According to DFT (PBEsol), the (11-20) facet of Au-Ag-In compound AuAg4In [P3m1] (film 5.9 angstroms in thickness) has a calculated band gap of 0.00 eV. According to DFT (PBEsol), the (100) facet of La-Ir-Al compound LaIrAl3 [I4mm] (film 4.3 angstroms in thickness) has a calculated band gap of 0.00 eV. According to DFT (PBEsol), BaSrGe4Sb4 [P2/m] has a calculated band gap of 0.00 eV. According to HISS, the (110) surface of Sc5ZrAu4 [P4/mmm] (9.4 Å film) has a calculated band gap of 0.00 eV. According to hybrid DFT (HSE06), the (100) facet of Ag2SnS2Te [Cmc21] (film 12.3 angstroms in thickness) has a calculated band gap of 1.99 eV. According to HISS, the (010) facet of BaYCuSe3 (barium yttrium copper selenide) [P21/m] (film 8.2 angstroms in thickness) has a calculated band gap of 2.95 eV. According to hybrid DFT (HSE06), the (010) facet of Ba2Cu2HfS5 (barium copper hafnium sulfide) [C2/m] (film 7.8 angstroms in thickness) has a calculated band gap of 2.33 eV. According to PBEsol+DMFT, the (001) surface of Mn3Co2 [C2/c] (8.7 Å film) has a calculated band gap of 0.00 eV. According to DFT (LDA), MgPbSnS3 (magnesium lead tin sulfide) [P3m1] (remark: doubtful: the gap is so narrow that the bands may be crossed or inverted) has a calculated band gap of 0.03 eV. According to HSEsol, the (10-10) facet of Sc-Au-Sn compound ScAuSn [P63mc] (film 3.9 angstroms in thickness) has a calculated band gap of 0.00 eV. At the HISS level, BaAgCuSb2 [P4/nmm] shows a calculated band gap of 0.00 eV. According to HISS, the (100) surface of V4N3 [I4/mmm] (10.1 Å film) has a calculated band gap of 0.00 eV.